First-principles data

brookite TiO$_2$(111) (Pbca, free-standing slab, 6 cation layers), orientation given in the axes of a 9.2 × 5.4 × 5.1 Å cell, both faces clean | one-shot HSE06 on r²SCAN+rVV10 orbitals and geometries (remark: not checked against measurements; one-shot gaps come out too wide in this compound; the k-mesh can miss a band edge) | average bulk-based EA of the two surfaces 4.05 eV
diamond-cubic Ge, $\mathrm{C_{Ge}}$–$\mathrm{Bi_{Ge}}$ center, at the measured lattice, charge 0, spin 1/2, about C3v symmetry, nucleus: Ge with 4 Ge at 2.45 to 2.46 Å, 5.88 Å from the atom with the most spin, mean of 3 alike | r²SCAN on HSE06 geometries | spin density integrated over the atom's Voronoi cell 0.010 electrons
a 4-atom Sn cluster on Si(100)-(2×1), with one H on each dimer atom, unreacted with the surface | r²SCAN+rVV10 (remark: this method missed its lab check; rests on an intact structure that is metastable against reacting with the surface) | energy of the heaped or upright form relative to the flat-lying form -0.11 eV
trigonal Ni$_2$Al$_3$ (space group P$\bar{3}$m1), vacancy-mediated migration of Li, Ni-site substitutional–vacancy pair, vacancy also on the Ni site | r2SCAN meta-GGA | QTAIM charge of Li in the ground-state configuration 0.80 e | local magnetic moment on Li in the most stable configuration 0 Bohr magnetons | relaxation volume in the lowest-energy state 2.2 Å3 | minimum Li-Al distance in the ground state 2.42 angstrom | minimum Li-Ni distance in the ground state 2.67 angstrom
hexagonal 2H-MoS$_2$ (P63/mmc) with Mo sites 3.12% occupied by Ta (5.8×10²⁰ dopants/cm³), ordered uncharged dopants in a bulk layered crystal, r2SCAN+rVV10-optimized lattice of the undoped material, spin-orbit effects ignored | LAK on r²SCAN+rVV10 geometries (remark: not checked against measurements) | distance of E$_F$ below the VB edge (undoped host, equal number of holes, jellium countercharge) 0.323 eV
In on P's site near the interface of Al2O3 on In-terminated InP(001), 7.8 Å into the InP from interface 2, the lower cation-terminated (001) face of InP against Al2O3, at a site bonded to 4 In | HSE06 hybrid DFT (remark: one site in one model; this method missed its lab check) | vertical charge transition level above the InP VBM (charge +1 → 0) 0.89 eV | reorganisation energy released in charge state 0 after vertical charge transition from +1 0.30 eV | vertical charge transition level above the InP VBM (charge 0 → +1) 0.31 eV | reorganisation energy released in charge state +1 after vertical charge transition from 0 0.28 eV | ΔQ between the relaxed geometries of charge states +1 and 0 3.7 amu^½ Å
aqueous [Cu(C$_6$H$_{18}$N$_4$)(H$_2$O)]²⁺ ion, square pyramidal, doublet, ligand bound by 4 amine N; ligand, in any protonation state: triethylenetetramine | B3LYP-D4/C-PCM with 12 explicit outer waters | mean Cu–N_amine distance 2.053 angstrom | Cu–water bond distance (avg.) 2.269 angstrom | number of solute–H···OH₂ hydrogen bonds to the outer waters 8 | n$_{HB}$ accepted from outer-shell waters 1
hydroxylated (001) surface of monoclinic ZrO$_2$ with 7.5 bridging OH groups per nm², surface O atom (bonded to 2 Zr, and to Al of the adsorbate; 0.6 Å below the adsorbate-free surface's top heavy atom) beside the adsorbed product of the step O-H* + AlCl3 → O-AlCl2* + HCl, adsorbed at an areal density of 0.93/nm² | r²SCAN on r²SCAN+rVV10 geometries (remark: the product may have lower forms) | O Bader charge (ground state) -1.45 e | Q$_{Bader}$ of O (final state, incl. core-hole charge) -0.87 e
Ti(NMe2)4 adsorbed on bare rutile SnO2(110), molecular adsorbate, areal density 0.78 nm⁻² | r²SCAN+rVV10 (remark: at best metastable, as a reacted form is lower in r2SCAN+rVV10) | Q$_{Bader}$(adsorbate), net 0.36 e | adsorption-induced change in vacuum level, ΔE$_{vac}$ -2.19 eV
the reaction SiHCl3* → SiCl3* + H* on Ni/Si-terminated NiSi(111) precovered with 1.9 acac per nm², 1.54 nm² cell, acac: acetylacetonate | rev-vdW-DF2 | Si-H bond length in the transition state (breaking bond) 1.57 angstrom | rigid-slab imaginary frequency at the first-order saddle point, given as a positive number 99 cm⁻¹ | q$_{ads}$(TS), net Bader charge -0.13 e | zero-point energy contribution to the forward activation barrier -0.04 eV
amorphous In-Ga-Zn-O (In:Ga:Zn = 2:1:1), O atom (bonded to 2 In and 1 Zn; to 3 In and 1 Zn without the defect; 2.66 Å from the defect) at interstitial H (charge -1; as a hydroxyl; nearest metals Zn at 2.6 Å, In at 2.7 Å, In at 3.0 Å, In at 3.1 Å and In at 3.1 Å) | LAK on r²SCAN geometries (remark: such values missed their lab check; a learned potential made the glass; metals trap two of the electrons, and in HSE06 such forms are almost never as stable as charge +1; includes a lasting rearrangement of the glass) | oxygen-17 quadrupolar coupling C_Q -3.57 MHz
corundum (Al$_2$O$_3$), $\mathrm{V_{O}}$–$\mathrm{Ca_{Al}}$ center, lowest-energy configuration for each charge state | DD-r²SCAN (remark: not checked against measurements) | algebraically smallest eigenvalue of P$_{ij}$, the elastic dipole tensor, in the +1 charge state with E$_F$ at the valence-band edge (positive if the crystal expands) 10.4 eV | intermediate principal value of the elastic dipole tensor (positive = expansive) for charge state +1, Fermi level at the VBM 16.0 eV | maximum eigenvalue of the elastic dipole tensor P$_{ij}$ for q = +1 and E$_F$ = E$_{VBM}$ (positive = expansive) 21.5 eV
cyclo[CH2CH2CH2CHCHCH] adsorbed on Ir(100) | rev-vdW-DF2 | shortest interfacial C–Ir bond, adsorbate C to surface Ir 2.14 angstrom | shortest interfacial H–Ir bond, adsorbate H to surface Ir 1.98 angstrom | maximum C–C bond distance in the adsorbate 1.53 angstrom | d(C–H) in the adsorbate 1.15 angstrom
a shorted capacitor of tetragonal (P4mm) PbTiO3 (001) on SrO-ended SrRuO3(001) and under Ir(001), 17 cation planes thick, ending in TiO2, cubic perovskite SrRuO3 and fcc Ir strained to fit the film, abrupt single-domain model, polarized away from the top interface, at the interface that the polarization points away from | r²SCAN+rVV10 (remark: not checked against measurements) | O(film)–Ir(electrode) contacts per unit interface area 13.3 per nm² | closest O(film)···Ir(electrode) contact 2.04 angstrom | ⟨d⟩ of O(film)–Ir(electrode) contacts 2.04 angstrom | Ti(film)–Ir(electrode) contacts per unit interface area 26.6 per nm² | closest Ti(film)···Ir(electrode) contact 2.99 angstrom | ⟨d⟩ of Ti(film)–Ir(electrode) contacts 2.99 angstrom
Au(111) (clean surface), ordered monolayer of the carboxylic acid C7HF5O2 (R-COOH → RCOO* + ½ H2, R = pentafluorophenyl), areal density 3.43 nm⁻², 2-molecule supercell | optB88-vdW on rev-vdW-DF2 geometries (remark: not checked against measurements; without the herringbone reconstruction) | reaction energy per molecule relative to the uncoated surface and gas-phase molecules (negative = favorable) -0.35 eV
a-SiO$_2$ (4.1 OH/nm²), gain peak (mostly the O-H stretch of hydrogen-bonded OH bonded to Si; the lower in wavenumber of 2 such) in the infrared difference spectrum (after less before, reacting groups only, field normal to the surface, 20 cm-1 line width) of the step O-H* + Si(nPr)(OMe)3 → O-Si(OMe)3* + C3H8, cell area 1.5 nm² | r²SCAN+rVV10 (remark: such values missed their lab check in r2SCAN+rVV10; one small patch, and a learned potential made the glass; the product may have lower forms) | harmonic vibrational wavenumber ν̃ 3368 cm⁻¹
interstitial H in amorphous In2O3 (in cells of 150 atoms), realization no. 2 of the 150-atom cell | HISS (remark: a learned potential made the glass; not checked against measurements) | thermodynamic transition level (+1/-1) below E$_C$ (most favorable site per charge state, only hydride configurations at q = -1) -1.13 eV | (+1/-1) charge transition level below the conduction band minimum, between the most stable site of each charge state -1.05 eV
zinc-blende GaP (space group F-43m), Sn on P's site, in its lowest form at each charge | HSE06 hybrid DFT (remark: not checked against measurements) | lowest eigenvalue of the elastic dipole tensor in charge state 0 (positive for lattice expansion) 4.7 eV | intermediate eigenvalue of the elastic dipole tensor in charge state 0 (positive for lattice expansion) 10.7 eV | largest principal value of the elastic dipole tensor in charge state 0 (positive for lattice expansion) 10.7 eV
cubic InP (space group F$\bar{4}$3m), O_P at the In core of the 30° Shockley partial dislocation, Burgers vector 1/6⟨112⟩, line along ⟨110⟩, glide plane (111), core structure: glide set, with its core atoms paired along the line, one defect per 16.7 Å of line | r2SCAN meta-GGA | d$_{NN}$(O) at the dislocation core, q = +1 2.25 angstrom | Loewdin partial charge of the oxygen atom at the dislocation core, for overall defect charge +1 -0.72 e | distance from the dislocation core center to the most stable site, q = +1 3.4 angstrom | excess Voronoi cell volume in the defect-free core at its preferred segregation site (charge state +1) -0.6 %
hydroxylated monoclinic HfO2(-111), with 2.3 terminal OH and 2.3 bridging OH per nm², Hf atom (in C9H16HfN2; bonded to 2 N and 6 C, and to 2 O of the surface) of the adsorbed product of the step O-Hf(C5H5)(NMe2)2* + O → O-Hf(C5H5)(NMe2)(NMeCH2)* + OH (earlier: HfCp(NMe2)3 binds at O-H and loses NMe2 as HNMe2), coverage 0.76 per nm² | PBEsol ΔSCF on r²SCAN+rVV10 geometries (remark: its lab check passed, but had no case like this; the product may have lower forms; less sure for a transition metal in a compound) | ΔE$_B$(Hf 4f7/2) relative to the substrate line -0.36 eV
a shorted capacitor of wurtzite Al0.67Sc0.33N (0001) on Mo(110) and under W(110), 8 cation planes thick, ordered alloy with zigzag chains of the rarer cation, bcc Mo and bcc W strained to fit the film, abrupt single-domain model, polarized toward the top interface, planes counted from the interface that the polarization points away from | r²SCAN+rVV10 (remark: not checked against measurements) | out-of-plane polar displacement of cations relative to anions in cation layer 1 0.54 angstrom | out-of-plane polar displacement of cations relative to anions in cation layer 2 0.51 angstrom | out-of-plane polar displacement of cations relative to anions in cation layer 3 0.52 angstrom | out-of-plane polar displacement of cations relative to anions in cation layer 4 0.52 angstrom | out-of-plane polar displacement of cations relative to anions in cation layer 5 0.52 angstrom | out-of-plane polar displacement of cations relative to anions in cation layer 6 0.52 angstrom
a-GaZnO (Ga:Zn = 5:1), O atom (bonded to 2 Ga and 1 Zn at 1.86 to 1.94 Å), non-defective cell, melt-quench realization 3 | LAK on r²SCAN geometries (remark: such values missed their lab check; a learned potential made the glass) | oxygen-17 quadrupolar coupling C_Q 4.00 MHz
clean NiAl(110), ordered monolayer of the thiol C6HF5S (R-SH → RS* + ½ H2, R = pentafluorophenyl), areal density 3.46 nm⁻², 2-molecule supercell | r²SCAN+rVV10 on rev-vdW-DF2 geometries (remark: not checked against measurements) | reaction energy per molecule relative to the uncoated surface and gas-phase molecules (negative = favorable) -1.57 eV | φ (uncoated substrate) 4.88 eV
the reaction CH3OH* → CH3O* + H* on Si/Ti-terminated C54-TiSi2(131) (axes a < b < c) | harmonic transition-state theory on RPBE//rev-vdW-DF2 | base-10 logarithm of the forward reaction rate constant in s⁻¹ at 200 °C 9.5 | base-10 logarithm of the forward reaction rate constant in s⁻¹ at 300 °C 10.2 | base-10 logarithm of the forward reaction rate constant in s⁻¹ at 400 °C 10.6 | log10 of the reverse rate coefficient in s⁻¹ per surface site at 300 °C, for unit coverages of the reacting species 2.4 | log10 γ at 300 °C, γ = reaction probability per gas-surface collision -0.2